First-principles data

We ran r2SCAN meta-GGA on Pr₂Ti₂O₅S₂ (I4/mmm, No. 139) (remark: doubtful: it includes the strain energy of another functional's geometry) and found that its formation energy is -3.2 eV per atom.
When NbWCu₂Al₄ (C2, No. 5) is calculated with r2SCAN+SOC (remark: doubtful: it includes the strain energy of another functional's geometry), the formation energy is -0.1 eV per atom.
We ran TM on ZrTi₄Co (P4/mmm, No. 123) (remark: doubtful: it includes the strain energy of another functional's geometry) and found that its formation energy is -0.1 eV per atom.
We ran r2SCAN meta-GGA on Ni₄In₅ (I4/mmm, No. 139) and found that its formation energy is 0.2 eV per atom.
When aluminum monoselenide (Fm-3m, No. 225) is calculated with DFT-LDA, the formation energy is -0.5 eV per atom.
We ran PET-OMat-S (machine-learned potential) on Ga₃Al₅N₇Sb (P3m1, No. 156) and found that its formation energy is -1.0 eV per atom.
When TiNi₄Ga₃ (I4/mmm, No. 139) is calculated with MACE-MPA-0 (machine-learned potential), the formation energy is -0.4 eV per atom.
We ran DFT (PBEsol) on Mg₂AgAu₃Cd₁₀ (Cm, No. 8) and found that its formation energy is -0.2 eV per atom.
When Cr3Sn (Pm-3n) is calculated with BEEF-vdW, the formation energy is 0.3 eV per atom.
We ran DFT (PBEsol) on Ag8Tl (I4/mmm) and found that its formation energy is 0.0 eV per atom.
When CaCu₂O₃ (Cmmm, No. 65) is calculated with DFT (PBEsol), the formation energy is -1.4 eV per atom.
We ran PET-OMat-S (machine-learned potential) on La₂Pd₄GaAl₃ (P-4m2, No. 115) and found that its formation energy is -0.9 eV per atom.
We ran r2SCAN meta-GGA on tantalum disulfide (P2₁/c, No. 14) and found that its formation energy is -1.1 eV per atom. When TaS2 (hexagonal) is measured, the formation enthalpy is -354 kJ/mol, or -1.223 eV/atom (298 K).
We ran DFT (PBEsol) on MoFeIr2 (P4/mmm) and found that its formation energy is -0.2 eV per atom.
When CsTaH6 (R-3) is calculated with r2SCAN meta-GGA, the formation energy is 0.4 eV per atom.
When Ta₃BC₃ (Imm2, No. 44) is calculated with PET-OMat-S (machine-learned potential), the formation energy is -0.1 eV per atom.
We ran TPSS on Pb6SnO8 (Fm-3m) and found that its formation energy is -1.1 eV per atom.
When BaCaTi₂O₆ (P4/mmm, No. 123) is calculated with SevenNet-0 (machine-learned potential), the formation energy is -3.1 eV per atom.
We ran MACE-MPA-0+D3(BJ) (machine-learned potential) on Cs2Rb2TeSe (P21/m) and found that its formation energy is -1.1 eV per atom.
We ran optB88-vdW on Hf₅Al₄ (P6₃/mcm, No. 193) (remark: doubtful: it includes the strain energy of another functional's geometry) and found that its formation energy is -0.4 eV per atom.
We ran MACE-MPA-0 (machine-learned potential) on W₄Mo₃ (I4/mmm, No. 139) and found that its formation energy is 0.0 eV per atom.
When CaRuPtSi2 (I-4m2) is calculated with r2SCAN meta-GGA, the formation energy is -0.9 eV per atom.
When TiWPtCu (Pm, No. 6) is calculated with r2SCAN+rVV10 (remark: doubtful: it includes the strain energy of another functional's geometry), the formation energy is -0.2 eV per atom.
When Co3AgPd2Sb6 (R-3) is calculated with PET-OMat-S (machine-learned potential), the formation energy is -0.2 eV per atom.